Calculations on a C atom (bonded to 3 H and N; C-N 1.47 Å; one of 6 alike) of intact adsorbed Ti(NMe2)4 on pristine NiAl(110) (adsorption density 1.08 nm⁻²) with r²SCAN ΔSCF on r²SCAN+rVV10 geometries (remark: not checked against measurements) yield a core-level C 1s binding-energy shift (relative to C bonded to 3 H and N in gaseous Ti(NMe2)4, a mean over 8 such atoms, after adding the adsorbate-free surface's work function) of -0.60 eV, an initial-state part of the C 1s shift (relative to C bonded to 3 H and N in gaseous Ti(NMe2)4, a mean over 8 such atoms, after adding the adsorbate-free surface's work function) of 1.38 eV and a final-state (screening) part of the C 1s shift (relative to C bonded to 3 H and N in gaseous Ti(NMe2)4, a mean over 8 such atoms, after adding the adsorbate-free surface's work function) of -1.98 eV.